1. La2YPd4Ge3 in P-4m2: r2SCAN elastic stiffness constant C11 131 GPa, elastic stiffness constant C12 71.4 GPa, elastic stiffness constant C13 90.2 GPa, elastic stiffness constant C33 122 GPa, elastic stiffness constant C66 38.6 GPa